First-principles data

4H-silicon carbide, carbon–silicon divacancy, on the hexagonal site of Si and the quasi-cubic site of C, net spin 1 μB at charge +1 and 2 μB at charge 0 / HISS (remark: the spin is unsure; may be a broken-symmetry spin state; such values missed their lab check) / spectral width of the emission at T = 0 K (e⁻ capture, initial q = +1) 0.35 eV / free-to-bound emission linewidth at 0 K (hole capture in charge state 0) 0.35 eV
3-atom Mo cluster on chlorinated monoclinic HfO2(-111), with 2.3 terminal Cl and 6.9 bridging Cl per nm², lowest form found, including any reaction with the surface / r²SCAN+rVV10 (remark: this method missed its lab check; it reacts with the surface, and a lower structure may well be missing) / cluster binding energy per atom vs. separated adatoms on the surface (positive = bound) 1.26 eV / energy per atom relative to the bulk metal 3.16 eV / average binding energy per atom of the supported cluster, free-atom reference (positive = bound) 2.83 eV
RuAl(110) (clean surface), F atom (in C4F3; bonded to C; F-C 1.34 Å) of reacted hexafluorobutadiene (split into 3 × F (on Al and Ru) and C4F3 (on Al and Ru)), coverage 1.00 per nm² / r²SCAN+rVV10 (remark: other products may be lower) / height along the surface normal, measured from the adsorbate-free slab's topmost heavy atom 3.3 Å
conversion of the adsorbed aluminum complex Al(acac)(CH3)2 to Al(CH3)2* and acac* on IrAl(110) terminated by a plane of aluminum and iridium atoms, acac: acetylacetonate / r²SCAN+rVV10//rev-vdW-DF2 (remark: the same calculation in rev-vdW-DF2 missed its lab check; a bond is so stretched that an adsorbate may be little more than its pieces; the saddle has no imaginary mode on a rigid slab; the barrier may be far too high, as the path may not begin at the reactant's lowest pose; DFT didn't follow the whole path) / activation barrier relative to the adsorbed reactant 1.36 eV